Computed values

HSE06 hybrid DFT run on monoclinic ZrO2 (P21/c), N on O's site next to N on O's site, charge +2, spin 1, on the O site with 3 Zr at a mean 2.09 Å and the O site with 3 Zr at a mean 2.09 Å, about C1 symmetry, nucleus: Zr with 6 O at 2.07 to 2.26 Å and 1 N at 2.28 Å, 2.28 Å from the atom with the most spin (remark: the ground state is unsure) finished: quadrupole coupling eQVzz/h of ⁹¹Zr = 26.9 MHz, field-gradient asymmetry η = 0.81, net spin on the atom (in its Voronoi cell) = 0.037 electrons, net s spin on the atom (in its PAW sphere) = 0.008 electrons, net p spin on the atom (in its PAW sphere) = 0.004 electrons, net d spin on the atom (in its PAW sphere) = 0.019 electrons